{"compound": "Mg2HfZrN4 (magnesium hafnium zirconium nitride)", "space_group": "P2/m, no. 10", "system": "biaxially strained by -2% in the (001) plane", "method": "PET-OMAD-S+D3(BJ) (machine-learned potential)", "mean atomic volume [A^3/atom]": 10.6}
{"compound": "CaNi2Pd2In6", "space_group": "Amm2", "method": "HSE06 hybrid DFT", "remark": "doubtful: it includes the strain energy of another functional's geometry", "ΔHf [eV per atom]": -0.44}
{"compound": "WAlO4 (tungsten aluminum oxide)", "space_group": "C2/m, no. 12", "system": "(001) plane strained biaxially by +2.4%, remaining dimensions unchanged", "method": "DFT (PBEsol)", "remark": "doubtful", "electron effective mass m* [m_e]": 2.08}
{"compound": "PbBiSe2F", "space_group": "P4/nmm, no. 129", "method": "SCAN+rVV10", "50th-percentile optical transition energy [eV]": 1.983}
{"compound": "Y2IrPd3", "space_group": "R-3m", "method": "r2SCAN+SOC", "mean atomic volume [A^3/atom]": 18.4}
{"compound": "Ti3Ni4", "space_group": "R-3", "system": "at 3 GPa", "method": "r2SCAN meta-GGA", "computed energy gap [eV]": 0.00}
{"compound": "In4AsSb3", "space_group": "I-42m, no. 121", "method": "r2SCAN meta-GGA", "mean atomic volume [A^3/atom]": 33.5}
{"compound": "SrHOI", "space_group": "C2/m, no. 12", "system": "keeping the SrHOBr lattice", "method": "DFT (PBEsol)", "B0 [GPa]": 46}
{"compound": "Ni6AlS2 (nickel aluminum sulfide)", "space_group": "I4mm, no. 107", "method": "r2SCAN meta-GGA", "computed energy gap [eV]": 0.00}
{"compound": "KSbSe2", "space_group": "P4/mbm, no. 127", "method": "SevenNet-0 (machine-learned potential)", "elastic stiffness c44 [GPa]": 1.44, "Voigt-Reuss-Hill Poisson ratio ν_VRH": 0.360}
{"compound": "Cu2CdIn2Se5 (copper cadmium indium selenide)", "space_group": "Cm, no. 8", "method": "PBE0", "computed energy gap [eV]": 1.24}
{"compound": "Pb2HfO4 (lead hafnium oxide)", "space_group": "I4/mmm, no. 139", "system": "at 15 GPa", "method": "revPBE0", "computed lowest direct band-gap energy E_dir [eV]": 3.434}